DFT results

* CuO2Pt [Pmna], at T = 600 K: r²SCAN cubic forces at classical thermal displacements percent of harmonic 21, four phonon percent of heat carrying phonons scattering 21, tunnelling percent of conductivity 1
* AsPRu [P2/m], at T = 600 K: r²SCAN cubic forces at classical thermal displacements percent of harmonic 16, four phonon percent of heat carrying phonons scattering 6, tunnelling percent of conductivity 1
* Ca2S3Sr [Immm], at T = 600 K: r²SCAN cubic forces at classical thermal displacements percent of harmonic 23, four phonon percent of heat carrying phonons scattering 16, tunnelling percent of conductivity 5
* BiOS2Y [P4/nmm], at T = 300 K: r2SCAN+rVV10 cubic forces at classical thermal displacements percent of harmonic 18, four phonon percent of heat carrying phonons scattering 7, tunnelling percent of conductivity 6
* Cr2MnNiO6 [R3], at T = 600 K: r2SCAN+U cubic forces at classical thermal displacements percent of harmonic 18, four phonon percent of heat carrying phonons scattering 5, tunnelling percent of conductivity 3
* Ca3MoO6 [P21/c], at T = 300 K: r²SCAN cubic forces at classical thermal displacements percent of harmonic 16, four phonon percent of heat carrying phonons scattering 21, tunnelling percent of conductivity 32
* As4GeSi2 [I-42m], at T = 600 K: r²SCAN cubic forces at classical thermal displacements percent of harmonic 22, four phonon percent of heat carrying phonons scattering 11, tunnelling percent of conductivity 2
* Mg2(BO3)F [Pnma], at 600 K: r²SCAN cubic forces at classical thermal displacements percent of harmonic 19, four phonon percent of heat carrying phonons scattering 13, tunnelling percent of conductivity 22
* Sr2FeO3 [Immm], at 300 K: r2SCAN+U cubic forces at classical thermal displacements percent of harmonic 16, four phonon percent of heat carrying phonons scattering 7, tunnelling percent of conductivity 4
* spinel In2O4Zn, at T = 600 K: r²SCAN cubic forces at classical thermal displacements percent of harmonic 24, four phonon percent of heat carrying phonons scattering 10, tunnelling percent of conductivity 6
* Ca2CuMg2P3 [P63/mmc], at T = 600 K: r²SCAN cubic forces at classical thermal displacements percent of harmonic 26, four phonon percent of heat carrying phonons scattering 11, tunnelling percent of conductivity 10
* Zn2Ge3O8 [C2/m], at 600 K: r²SCAN cubic forces at classical thermal displacements percent of harmonic 19, four phonon percent of heat carrying phonons scattering 12, tunnelling percent of conductivity 14
* BeP2 [P41212], at T = 600 K: r²SCAN cubic forces at classical thermal displacements percent of harmonic 21, four phonon percent of heat carrying phonons scattering 8, tunnelling percent of conductivity 1
* Li2FeSiO4 [P21/c], at 300 K: r2SCAN+U cubic forces at classical thermal displacements percent of harmonic 17, four phonon percent of heat carrying phonons scattering 6, tunnelling percent of conductivity 5
* BaP8 [P-1], at 300 K: r²SCAN cubic forces at classical thermal displacements percent of harmonic 16, four phonon percent of heat carrying phonons scattering 5, tunnelling percent of conductivity 4
* Cr2HgS4 [Fd-3m], at T = 300 K: r²SCAN cubic forces at classical thermal displacements percent of harmonic 17, four phonon percent of heat carrying phonons scattering 8, tunnelling percent of conductivity 6
* As2Br12Cs5 [R-3m], at T = 300 K: r2SCAN+rVV10 cubic forces at classical thermal displacements percent of harmonic 28, four phonon percent of heat carrying phonons scattering 10, tunnelling percent of conductivity 31
* CrInSe4Zn [Imma], at T = 300 K: r²SCAN cubic forces at classical thermal displacements percent of harmonic 18, four phonon percent of heat carrying phonons scattering 7, tunnelling percent of conductivity 4
* antifluorite K2O, at T = 300 K: r²SCAN cubic forces at classical thermal displacements percent of harmonic 24, four phonon percent of heat carrying phonons scattering 15, tunnelling percent of conductivity 7
* CoPt3 [Pm-3m], at 300 K: r²SCAN cubic forces at classical thermal displacements percent of harmonic 16, four phonon percent of heat carrying phonons scattering 7, tunnelling percent of conductivity 2
* MnPS3 [R-3], at T = 600 K: r2SCAN+rVV10 cubic forces at classical thermal displacements percent of harmonic 23, four phonon percent of heat carrying phonons scattering 14, tunnelling percent of conductivity 10
* SrEr2S4 [Pnma], at 600 K: r²SCAN cubic forces at classical thermal displacements percent of harmonic 25, four phonon percent of heat carrying phonons scattering 12, tunnelling percent of conductivity 17
* PbS3Zr [Pnma], at T = 300 K: r²SCAN cubic forces at classical thermal displacements percent of harmonic 18, four phonon percent of heat carrying phonons scattering 17, tunnelling percent of conductivity 13
* CCr2Ga [P63/mmc], at T = 300 K: r²SCAN cubic forces at classical thermal displacements percent of harmonic 14, four phonon percent of heat carrying phonons scattering 7, tunnelling percent of conductivity 1